Crystal	Space group	Theory	V/N [Å³/atom]
Sc2Ti2B5C	P-3m1	r2SCAN	10